Q: What does r2SCAN give for PtAuZn₂ (P4/mmm, No. 123)?
A: The wavelength of the reflectance dip is 480 nm and the reflectivity at the dip wavelength is 46 %.

Q: What does r2SCAN give for CaMgAuAl (C2/m, No. 12)?
A: The imaginary dielectric function ε2 (interband only) at 3 eV is 11 and the imaginary dielectric function ε2 (interband only) at 5 eV is 3.4.

Task: estimate the r2SCAN result for Mg₃Ir₃CuGa₂ (P-62m, No. 189).
Answer: N(EF) including spin-orbit coupling 0.28 per eV per atom

Q: What does r²SCAN+rVV10 shifted to the HSE06 gap give for RbAlP2Se7 (C2)?
A: The static index of refraction (electronic only) is 2.46, the electronic contribution to the dielectric constant is 6.06, the optical constant n at 589 nm is 2.70, the birefringence Δn at long wavelengths is 0.218, the double refraction for 589 nm light is 0.357 and the photon energy hν at the 1 per micron onset of direct absorption is 2.42 eV.